DFT results

| compound | space group | theory | volume [Å³ per atom] |
|---|---|---|---|
| BaSrZnAs2 | P3m1 | PET-MAD-S 1.6 (machine-learned potential) | 29.4 |